Computed values

La<sub>2</sub>Zn<sub>2</sub>In<sub>3</sub> [Cmcm]; DFT (r2SCAN); optical absorption per unit volume of a small spherical particle in water between 400 and 700 nm 15 μm²/μm³; optical absorption per unit volume of a small spherical particle in water between 700 and 1350 nm 3.9 μm²/μm³
LaAg<sub>2</sub>Zn<sub>9</sub> [R-3m]; DFT (r2SCAN); optical absorption per unit volume of a small spherical particle in water between 400 and 700 nm 10 μm²/μm³; optical absorption per unit volume of a small spherical particle in water between 700 and 1350 nm 3.3 μm²/μm³